Al2GeS4 (Cccm)
functional: HSE06 hybrid DFT
electronic part of the relative permittivity (εel): 7.24
n: 2.69
double refraction: 0.226
below-bandgap Fresnel reflectance: 0.210
electronic polarizability: 23.6 Å³ per formula unit

O2Si (I-42d)
functional: r2SCAN meta-GGA
electronic part of the relative permittivity (εel): 2.15
vibrational part of the static dielectric constant: 1.61
n: 1.47
double refraction: 0.003
below-bandgap Fresnel reflectance: 0.036
electronic polarizability: 2.96 Å³ per formula unit
experiment: O2Si (amorphous): electronic permittivity = 2.1, refractive index = 1.458 (visible); O2Si (phase not stated): size of the birefringence = 0.009

PtSe2 (R-3m)
functional: HSE06 hybrid DFT
electronic part of the relative permittivity (εel): 13.2
n: 3.63
double refraction: 1.250
below-bandgap Fresnel reflectance: 0.323
electronic polarizability: 13.0 Å³ per formula unit

Cu2MgF6 (Pnnm)
functional: r²SCAN and HSE06
electronic part of the relative permittivity (εel): 2.21
vibrational part of the static dielectric constant: 3.45
n: 1.49
double refraction: 0.062
below-bandgap Fresnel reflectance: 0.038
electronic polarizability: 7.33 Å³ per formula unit

monoclinic Br6K2Te
functional: r²SCAN and r²SCAN+rVV10
electronic part of the relative permittivity (εel): 3.91
vibrational part of the static dielectric constant: 3.41
n: 1.98
double refraction: 0.006
below-bandgap Fresnel reflectance: 0.108
electronic polarizability: 34.9 Å³ per formula unit

F2MnO3W (Cmcm)
functional: r²SCAN+U and HSE06
electronic part of the relative permittivity (εel): 3.32
vibrational part of the static dielectric constant: 10.8
n: 1.82
double refraction: 0.186
below-bandgap Fresnel reflectance: 0.085
electronic polarizability: 9.69 Å³ per formula unit

C6Cs2FeLiN6 (Fm-3m)
functional: HSE06 hybrid DFT
electronic part of the relative permittivity (εel): 2.57
n: 1.60
double refraction: 0.000
below-bandgap Fresnel reflectance: 0.054
electronic polarizability: 24.0 Å³ per formula unit

gallium oxide GaO (Immm)
functional: HSE06 hybrid DFT
electronic part of the relative permittivity (εel): 4.25
n: 2.06
double refraction: 0.127
below-bandgap Fresnel reflectance: 0.120
electronic polarizability: 3.32 Å³ per formula unit

NaFe(SeO3)2 (Pnma)
functional: r²SCAN+U and HSE06
remark: has imaginary modes
electronic part of the relative permittivity (εel): 3.62
n: 1.90
double refraction: 0.144
below-bandgap Fresnel reflectance: 0.097
electronic polarizability: 14.9 Å³ per formula unit
frequency of the highest polar LO mode: 872 cm⁻¹

calcium silver oxide Ca5AgO6 (C2/m)
functional: r²SCAN and HSE06
electronic part of the relative permittivity (εel): 4.56
vibrational part of the static dielectric constant: 10.1
n: 2.13
double refraction: 0.406
below-bandgap Fresnel reflectance: 0.131
electronic polarizability: 21.2 Å³ per formula unit

cesium cadmium bromide Cs2CdBr4 (P21/c)
functional: HSE06 hybrid DFT
electronic part of the relative permittivity (εel): 2.84
n: 1.69
double refraction: 0.031
below-bandgap Fresnel reflectance: 0.065
electronic polarizability: 24.9 Å³ per formula unit

wilhelmkleinite (As2Fe2H2O10Zn)
functional: HSE06 hybrid DFT
electronic part of the relative permittivity (εel): 3.61
n: 1.90
double refraction: 0.037
below-bandgap Fresnel reflectance: 0.096
electronic polarizability: 20.9 Å³ per formula unit
experiment: As2Fe2H2O10Zn (phase not stated): refractive index = 1.94 (at 589 nm, only one index listed)